* Co7Ga3 (C2/m): HSE06 density of states within about 0.2 eV of the Fermi energy 0.237 states/eV per atom, spin polarisation of the electronic states near the Fermi level -4.04 %, maximum spin magnetic moment on a single atom 2.247 μB